Calculated properties

Calculations on the (11-23) surface of Rh5Cu3Ga11 (R3m) with r2SCAN yield a surface energy σ of 1.31 J/m^2.

Calculations on GaTe(0001) (R-3m, No. 166) with r2SCAN+rVV10 yield a surface energy σ of 0.13 J/m^2.

With r2SCAN, we obtain for SrNd2Os3Si9(31-1) (Cm, No. 8) a surface energy σ of 1.45 J/m^2.

With r2SCAN, we obtain for Ni5Be6(112) (Immm, No. 71) (NM calculation) a surface energy σ of 2.55 J/m^2.

Calculations on Nb2GaGe2Si(001) (Pmma, No. 51) with r2SCAN yield a surface energy σ of 0.97 J/m^2.

With r2SCAN, we obtain for La4CrHfRu2O12(10-1) (P2_1/c, No. 14) a surface energy σ of 1.48 J/m^2.

With r2SCAN, we obtain for the (012) surface of GdGa18B5N24 (P1) (remark: may be polar) a surface energy σ of 1.51 J/m^2.

With r2SCAN, we obtain for the (110) surface of Co2FeSi (F-43m) a surface energy σ of 2.07 J/m^2.

With r2SCAN, we obtain for CrB-type MnB(010) a surface energy σ of 2.29 J/m^2.

Calculations on the (10-11) surface of Ga2O3 (P61) with r2SCAN (remark: may be polar) yield a surface energy σ of 1.07 J/m^2.

Calculations on Pd6Au3In(10-11) (R-3m, No. 166) with r2SCAN yield a surface energy σ of 1.35 J/m^2.

With r2SCAN, we obtain for LiAc2AgO4(211) (P4/mmm, No. 123) a surface energy σ of 0.77 J/m^2.

With r2SCAN+rVV10, we obtain for C(013) (Immm, No. 71) a surface energy σ of 0.13 J/m^2. As measured, C (graphite, P63/mmc) has a mean surface energy of 0.11 J/m² (powder).

With r2SCAN+rVV10, we obtain for Sb15IF48(100) (Cm, No. 8) a surface energy σ of 0.23 J/m^2.

Calculations on Cu5Hg4Si(010) (Cmmm, No. 65) with r2SCAN yield a surface energy σ of 0.37 J/m^2.

With r2SCAN, we obtain for monoclinic CoSb2(100) (NM calculation) a surface energy σ of 0.90 J/m^2.

With r2SCAN+rVV10, we obtain for Ga4Al5Sb9(211) (I-4m2, No. 119) (remark: may be polar) a surface energy σ of 0.88 J/m^2.

Calculations on Mo3N(011) (Amm2, No. 38) with r2SCAN yield a surface energy σ of 2.76 J/m^2.

With r2SCAN, we obtain for the (110) surface of CsAu4Sb12 (Im-3) a surface energy σ of 0.32 J/m^2.

Calculations on Ba2AgP(10-14) (R-3m, No. 166) with r2SCAN yield a surface energy σ of 0.34 J/m^2.

With r2SCAN, we obtain for the (100) surface of LiTa3Ru4 (I4/mmm) a surface energy σ of 2.77 J/m^2.

Calculations on Y12Ga3O5(110) (Ia-3d, No. 230) with r2SCAN yield a surface energy σ of 0.94 J/m^2.

With r2SCAN, we obtain for the (131) surface of ScTaB3 (Cmcm) a surface energy σ of 2.82 J/m^2.

Calculations on Sc23MoTeSe23S24(011) (P1, No. 1) with r2SCAN yield a surface energy σ of 0.23 J/m^2.

Calculations on TaMnSb(110) (F-43m, No. 216) with r2SCAN yield a surface energy σ of 1.62 J/m^2.

Calculations on Mg2TlSn2As5(1-11) (P1, No. 1) with r2SCAN (remark: may be polar) yield a surface energy σ of 0.65 J/m^2.

With r2SCAN, we obtain for γ-Mg2SiO4(211) a surface energy σ of 1.78 J/m^2.

With r2SCAN+rVV10, we obtain for the (001) surface of Sn3Te (P4/mmm) a surface energy σ of 0.46 J/m^2.

Calculations on Rb2GdScO4(111) (P2/m, No. 10) with r2SCAN+rVV10 yield a surface energy σ of 0.61 J/m^2.

Calculations on the (111) surface of Cu12Si (Im-3) with r2SCAN yield a surface energy σ of 1.62 J/m^2.

With r2SCAN, we obtain for HfZr2WC4(10-12) (P6_3mc, No. 186) a surface energy σ of 2.89 J/m^2.

Calculations on Na3Li4SrAg2Mg2Te8(11-1) (C2, No. 5) with r2SCAN yield a surface energy σ of 0.31 J/m^2.